Computed values

| Compound | System | Functional | Remark | Total spin population on the Al atoms [electrons] | Total spin population on the F atoms [electrons] | Total spin population on the N atoms [electrons] | Total spin population on the O atoms [electrons] |
|---|---|---|---|---|---|---|---|
| θ-alumina | F_{O}-N_{O} complex, net charge -1, electron spin 1/2, host O sites with 3 bonds to Al averaging 1.83 Å and 4 averaging 1.93 Å, symmetry close to C1 | PBEsol on HSE06 geometries | this charge is never the stable one | 0.53 | 0.07 | 0.00 | 0.40 |